Task: estimate the scalar-relativistic r2SCAN result for a pair of neutral Ne and Br atoms in vacuum (lowest potential curve found, separated-atom asymptote set to zero) (remark: not checked against measurements).
Answer: interatomic potential energy U(r) at r = 0.45 Å 972.6 eV, interatomic potential energy U(r) at r = 0.5 Å 724.5 eV, interatomic potential energy U(r) at r = 0.6 Å 425.2 eV, interatomic potential energy U(r) at r = 0.7 Å 252.4 eV, interatomic potential energy U(r) at r = 0.8 Å 149.3 eV and interatomic potential energy U(r) at r = 0.9 Å 90.12 eV

Task: estimate the TASK result for an O vacancy near the interface of SiO2 on Si(001) (model 2) (5.2 Å into the amorphous SiO2 from interface 1, at a site bonded to 2 Si) (remark: one site in one model; a metastable level in HSE06; the same calculation in HSE06 missed its lab check).
Answer: trap energy E_T − E_V for the +2/+1 transition, referenced to the Si valence band 0.07 eV